ZnGa2GeN4 (space group I-42m)
functional: r2SCAN
theoretical density: 6.10 g/cc
ΔE vs. competing phases: 6 meV/atom
energy of cohesion: 4.26 eV atom⁻¹

Zr2OsPtSb2 (space group P21/m)
functional: r2SCAN
theoretical density: 11.48 g/cc
ΔE vs. competing phases: 308 meV/atom
energy of cohesion: 5.67 eV atom⁻¹
N(EF): 0.15 per eV per atom

TiSn2O4 (space group P42/mbc)
functional: r2SCAN
theoretical density: 5.38 g/cc
ΔE vs. competing phases: 22 meV/atom
energy of cohesion: 5.43 eV atom⁻¹

Sc2IrAl (space group F-43m)
functional: r2SCAN
theoretical density: 7.61 g/cc
ΔE vs. competing phases: 94 meV/atom
energy of cohesion: 5.48 eV atom⁻¹